DFT results

Within r²SCAN, B-doped layered hexagonal Ga0.75Sc0.25N (2.08% of cation sites, layers held flat) (fully relaxed, single Ga35Sc12BN48 SQS) (remark: not checked against measurements) is found to have a relative energy with respect to the wurtzite phase of 270.0 meV per formula unit. Substitutional platinum (Pt_{C}) in diamond (C) was studied in DD-RSH-CAM (remark: spin-orbit coupling matters here, and is left out; less sure for a partly filled d or f shell), where its transition level ε(2+/+) measured from the VBM equals 1.42 eV, its transition level ε(2+/+) measured down from the CBM equals 4.13 eV, its transition level ε(+/0) measured from the VBM equals 2.64 eV and its donor ionization energy (+/0) equals 2.91 eV. Within HSE06 ΔSCF on r2SCAN geometries, an O atom (neighbours Ga at 1.94 Å (which has 5 O), In at 2.08 Å (4 O), In at 2.19 Å (6 O); 3.5 Å from the defect) at an O vacancy (charge 0; the missing O was bonded to 2 In and 2 Ga; nearest metals Ga at 1.7 Å, In at 1.8 Å, In at 2.4 Å, Ga at 2.5 Å and In at 3.3 Å) in amorphous InGaZnO4 with a low mass density of 5.53 g cm⁻³ (remark: not checked against measurements; a learned potential made the glass) is found to have a ΔBE(O 1s) relative to the O mean in the defect-free film of -0.50 eV. A Ga atom (bonded to 4 O; 2.64 Å from the defect) at interstitial H (charge -1; as H on metal; nearest metals In at 1.8 Å, Ga at 2.0 Å, Ga at 2.6 Å, Zn at 2.8 Å and In at 3.4 Å) in amorphous oxide with a metal composition of In:Ga:Zn = 5:1:3 was studied in r²SCAN (remark: not checked against measurements; a learned potential made the glass; usually not the lowest form at this charge; without the cell's charged background, about 0.2 eV higher per unit of positive charge; with the core hole its sign may differ), where its Ga 1s binding energy shift in the initial-state approximation, relative to the Ga mean in the pristine film equals -0.41 eV and its Ga 1s BE shift (initial state only, same atom, defective minus pristine) equals 0.02 eV. Substitutional Pb on the Ta site at the maximum of the generalized stacking fault energy (GSFE) curve for 1/2[1-11] slip on the (110) plane in Ta (Im-3m) was studied in RPBE on r2SCAN geometries (remark: not checked against measurements), where its ΔE_seg (site adjacent to the fault plane, nearest position, negative = segregation favored) equals -0.062 eV. Within r2SCAN on HSE06 geometries, a selenium atom occupying an oxygen lattice site (Se_{O}) in α-quartz SiO2 (charge -1, spin 1/2, about C1 symmetry, nucleus: O with 2 Si at 1.58 to 1.67 Å, 1.67 Å from the atom with the most spin) (remark: this charge is never the stable one) is found to have a CQ(¹⁷O) of -5.27 MHz and a N↑ − N↓ in the atom's Voronoi cell of 0.013 electrons. Within r²SCAN, an O atom (bonded to 1 Ga and 2 Zn; 2.69 Å from the defect) at an O vacancy holding one H (charge +1; as H on metal; the missing O was bonded to 2 In and 1 Zn; nearest metals In at 2.0 Å, Zn at 2.1 Å, In at 2.1 Å, Ga at 3.5 Å and In at 3.5 Å) in amorphous oxide with a metal composition of In:Ga:Zn = 4:2:3 (remark: not checked against measurements; a learned potential made the glass; without the cell's charged background, about 0.2 eV higher per unit of positive charge; with the core hole its sign may differ) is found to have an O 1s binding energy shift in the initial-state approximation, relative to the O mean in the pristine film of -0.14 eV and an O 1s BE shift (initial state only, same atom, defective minus pristine) of 0.37 eV. Within CCSD(T)//PBE0-D3(BJ), the gas-phase reaction TeMe → Te + Me (remark: spin-orbit coupling is treated only roughly) is found to have a bond strength as the dissociation enthalpy at T = 298 K of 224.3 kJ/mol. Within r2SCAN ΔSCF, a Ga atom (neighbours O at 1.79, 1.85, 1.86 and 1.99 Å; nearest metal Zn at 2.88 Å; 2.07 Å from the defect) at an O vacancy (charge +2; the missing O was bonded to 1 In, 1 Ga and 1 Zn; nearest metals Ga at 2.1 Å, Zn at 2.1 Å, In at 2.3 Å, In at 3.7 Å and In at 3.8 Å) in amorphous In-Ga-Zn oxide (In:Ga:Zn = 2:1:1) (remark: not checked against measurements; a learned potential made the glass; without the cell's charged background, about 0.2 eV higher per unit of positive charge) is found to have a ΔBE(Ga 2p) relative to the Ga mean in the defect-free film of 0.73 eV. a single Ru adatom at an Zn-decorated B step of Ru(0001) (triangular microfacet, Zn in every third edge site) was studied in transition-state theory on RPBE with PBEsol's prefactor (remark: the same calculation in r2SCAN+rVV10 missed its lab check on barriers; functionals disagree on its spin; the added element's arrangement is assumed), where its periphery-diffusion hopping rate per path along the foot of the step at 25 °C equals 0.0011 s⁻¹, its periphery-diffusion hopping rate per path along the foot of the step at 100 °C equals 1.2 s⁻¹, its periphery-diffusion hopping rate per path along the foot of the step at 250 °C equals 3600 s⁻¹ and its periphery-diffusion hopping rate per path along the foot of the step at 400 °C equals 300000 s⁻¹. Au vacancy in AuAl2 (Fm-3m) was studied in r2SCAN + dilute-defect thermodynamics (remark: not checked against measurements), where its low-T effective defect formation energy, E_f^eff, for the on-stoichiometry crystal equals 2.26 eV. Within DD-r2SCAN, an interstitial fluorine atom (F_{i}) in zincblende SiGe (chemically ordered alloy, total spin moment of 0 μ_B in the +1 charge state and 1 μ_B in the 0 charge state) (remark: the same atoms are lower as another defect; one charge is never the lowest (negative U); such values missed their lab check) is found to have a photoluminescence linewidth at 0 K for recombination of a conduction-band electron with the defect in charge state +1 of 0.09 eV and an emission FWHM at 0 K for hole capture in charge state 0 of 0.17 eV.